When KBi2 (space group P63/mmc) is calculated with PBE, the volume is 37.0 A^3/atom.
When orthorhombic Cs3Hg2Cl7 (space group Amm2, No. 38) is calculated with HSE06, the volume is 33.4 A^3/atom.
When ZrPtGa (space group P-62c) is calculated with PBE, the volume is 17.8 A^3/atom.
We ran r2SCAN on monoclinic Zn(OH)2·H2O (space group Pc, No. 7) and found that its volume is 8.0 A^3/atom.
When rhombohedral HoOF is calculated with r2SCAN, the volume is 12.8 A^3/atom.
When monoclinic Pt3BrCl5 (space group P2_1, No. 4) is calculated with r²SCAN+rVV10, the volume is 22.6 A^3/atom.
We ran r²SCAN+U+rVV10 on monoclinic BiMnO3 (space group Cc, No. 9) and found that its volume is 12.2 A^3/atom.
We ran HSE06 on monoclinic Na2CdSe2 (space group C2/c, No. 15) and found that its volume is 27.6 A^3/atom.